Simulation summary

Calculations on the scandium-vacancy pair (Sc$_{\mathrm{Hf}}$–V$_{\mathrm{O}}$) in monoclinic HfO$_2$ (P2$_1$/c) (lowest-energy configuration for each charge state) with DFT-HSE06 (remark: its two charges lie on unlike sites or axes; not checked against measurements) yield a transition level ε(1+/0) measured from the VBM of 4.04 eV, a d(E$_T$ − E$_V$)/dp, +1/0 level of -5 meV/GPa and a pressure coefficient of the depth of the (+1/0) charge transition level below the conduction band edge of 5 meV/GPa.